When Tl<sub>2</sub>Ti<sub>2</sub>O<sub>7</sub> in Fd-3m is calculated with HSE06, the formation energy is -1.92 eV per atom.
When ZrW<sub>4</sub>Al in P4/nmm is calculated with r²SCAN, the formation energy is -0.03 eV per atom.